Calculated properties

Q: What does r²SCAN give for CoPdNi$_3$(11$\bar{2}$0) [R3m] (film thickness 7.6 Å)?
A: The density of states within about 0.2 eV of the Fermi level is 0.952 states/eV per atom, the spin polarisation near the Fermi level is -68.78 % and the largest spin moment on one atom is 2.104 μB.

Q: What does HSE06 give for a (010) film of Pd3Te2 (about 11 Å thick, with Se for the outermost Te)?
A: The density of states within about 0.2 eV of the Fermi level is 0.487 states/eV per atom.

Q: What does r²SCAN give for a (110) film of Mg4In3Ga2 (about 8 Å thick (on the ordered crystal's own axes), with Cd for the outermost In)?
A: The density of states within about 0.2 eV of the Fermi level is 0.358 states/eV per atom.

Task: estimate the r2SCAN+SOC result for ordered Nb$_2$W$_{0.5}$Mo$_{2.5}$(110) [P4/mmm] (film thickness 9.0 Å) (remark: doubtful).
Answer: density of states within about 0.2 eV of the Fermi level 0.707 states/eV per atom

Task: estimate the PBEsol result for Ta$_3$Mo$_2$(110) [I4/mmm] (film thickness 4.5 Å) (remark: doubtful).
Answer: density of states within about 0.2 eV of the Fermi level 1.194 states/eV per atom

Q: What does rev-vdW-DF2 give for the (100) surface of Zr2Rh2Au [P4/mbm] (3.7 Å film)?
A: The density of states within about 0.2 eV of the Fermi level is 1.343 states/eV per atom.

Q: What does r2SCAN+rVV10 give for Ni$_7$Al$_3$ [C2/m]?
A: The density of states within about 0.2 eV of the Fermi level is 0.739 states/eV per atom.

Task: estimate the PBEsol result for Y$_2$RhSn(010) [P2$_1$/m] (film thickness 5.8 Å).
Answer: density of states within about 0.2 eV of the Fermi level 0.665 states/eV per atom